Simulation summary

GePb8C3 [P3m1] was studied in LAK, where its N(E) within ~0.4 eV of E$_F$ equals 0.395 states/eV per atom. CdI2-type silicon disulfide [P-3m1] (shear strain of +2.25% between the [0001] and [1-100] directions) was studied in HSE06+D3, where its theoretical energy gap equals 2.23 eV.